| compound | symmetry | system | theory | remark | result | expt. |
|---|---|---|---|---|---|---|
| rhombohedral NiFe2TiO6 | R3 | - | PBEsol | - | density of states within about 0.2 eV of the Fermi energy 0.514 states/eV per atom; spin polarisation of the electronic states near the Fermi level -94.55 %; G_Hill 76.32 GPa; aggregate Young's modulus Y (VRH) 205.0 GPa; elastic stiffness constant C11 325.1 GPa; elastic stiffness constant C12 157.4 GPa | - |
| orthorhombic Pd3Sb2 | Ibam | - | MACE-MPA-0 (machine-learned potential) | - | G_Hill 23.96 GPa; aggregate Young's modulus Y (VRH) 66.57 GPa; Hill-averaged Poisson ratio 0.390; longitudinal acoustic velocity (polycrystalline average) 3.705 km/s; polycrystalline transverse sound velocity 1.576 km/s; Debye characteristic temperature from elastic data 197.5 K | - |
| A15 V3Ga | - | ↑↓↑↓ spin stacking of (111) planes | PBEsol | - | calculated density 7.010 g/cm3; avg. NN distance r_NN 2.432 angstrom | V3Ga (Pm-3n): density = 6.64 g/cm³ (x-ray lattice parameters) |
| monoclinic Pb2CuWO6 | C2/m | - | TASK | - | magnetization M 0.1 μB/atom | - |
| monoclinic Li2UO3 | C2/m | - | HSE06 | doubtful | calculated E_g 2.0 eV | - |
| hexagonal La3RhCd3Sn2 | P-62m | - | PET-MAD-S 1.6 (machine-learned potential) | - | elastic stiffness constant C44 35.87 GPa; Hill-averaged Poisson ratio 0.292; longitudinal acoustic velocity (polycrystalline average) 3.491 km/s; polycrystalline transverse sound velocity 1.893 km/s; Debye characteristic temperature from elastic data 211.2 K | - |
| orthorhombic C5H5BrClN | Pca2_1 | - | rVV10 | - | frequency of the lowest Γ-point optical mode (negative values denote imaginary frequencies) 19.81 cm^-1 | - |
| orthorhombic SrCuO2 | Cmmm | - | r2SCAN | - | K_0 115 GPa | - |
| cubic Ba2SnTiO6 | Fm-3m | - | LDA | - | calculated E_g 3.1 eV | - |
| cubic Co3BSn | Pm-3m | sheared by +2.25% between the [001] and [110] axes | LDA | - | calculated E_g 0.0 eV | - |
| monoclinic AuCl3 | P2_1/c | under an applied pressure of 1.5 GPa | GW (G₀W₀@PBEsol) | - | calculated smallest direct gap 2.724 eV | - |
| cubic KBaBi | F-43m | - | PBEsol | - | electron band mass 0.18 mₑ | - |
| Pd6TeSe7 | Cm | - | OFR2 | - | density of states within about 0.4 eV of the Fermi energy 0.413 states/eV per atom | - |
| cubic TaTi2 | Fd-3m | - | PET-OMat-S (machine-learned potential) | - | frequency of the lowest Γ-point optical mode (negative values denote imaginary frequencies) -96.16 cm^-1 | - |
| tetragonal BaSr2AlO4F | I4/mcm | biaxially strained by -2.4% in the (110) plane, cell otherwise fixed | r2SCAN | - | electron band mass 1.11 mₑ | - |
| Li7Ni2 | P-31m | - | r2SCAN | - | calculated density 2.134 g/cm3; avg. NN distance r_NN 2.581 angstrom; lattice parameter along the a axis 4.700 angstrom; c lattice constant 6.752 angstrom; ⟨d_NN⟩ (Ni site, 12-fold coordination) 2.644 angstrom | - |